Computed values

Task: estimate the r²SCAN result for Y4Zn2O (C2/m).
Answer: E_form -1.10 eV atom⁻¹

Q: What does r²SCAN give for orthorhombic Ga1 Te1 Y2 (#63)?
A: The E_form is -1.19 eV atom⁻¹.